MgZnO2 [Pmc21], Cu on Zn's site, an ordered alloy / r²SCAN / nearest-neighbour Cu–O distance, charge state +1: 1.91 Å / off-center distance of the Cu dopant, charge state +1: 0.07 Å / nearest-neighbour Cu–O distance, charge state 0: 1.92 Å / off-center distance of the Cu dopant, charge state 0: 0.06 Å / nearest-neighbour Cu–O distance, charge state -1: 2.04 Å / off-center distance of the Cu dopant, charge state -1: 0.10 Å